DFT results

formula & case & functional & remark & segregation energy from the ninth atomic layer to the third atomic layer (negative if favourable) [eV] & segregation energy from the ninth atomic layer to the fifth atomic layer (negative if favourable) [eV] & segregation energy from the ninth atomic layer to the seventh atomic layer (negative if favourable) [eV] \\
\hline
clean GaAs(001)-c(4×4)β & neutral In atom on Ga's site, 1.28 nm² cell & ωB97M-V//r²SCAN+rVV10 & r2SCAN+rVV10 missed its lab check & -0.26 & -0.05 & -0.05 \\